DFT results

When Si adatom on Ir(100) is calculated with RPBE//rev-vdW-DF2 (remark: the same calculation in rev-vdW-DF2 missed its lab check), the reaction energy of formation from gaseous SiH₄ and gaseous H₂ is -2.11 eV.
When cyclo[C(CH2O)CHCHCHCH] adsorbed on Rh(100) is calculated with RPBE//rev-vdW-DF2 (remark: the same calculation in rev-vdW-DF2 missed its lab check), the formation energy w.r.t. H₂O(g) + CH₄(g) + H₂(g) is 7.09 eV.